Computed values

Ni5Al3 intermetallic [Cmmm, no. 65], -1% biaxial strain parallel to (100)
functional: PBEsol
lowest zone-center optical phonon frequency (negative if imaginary): 133.8 cm⁻¹

Ba3La4S9 [R3]
functional: PBEsol
incompressibility: 51 GPa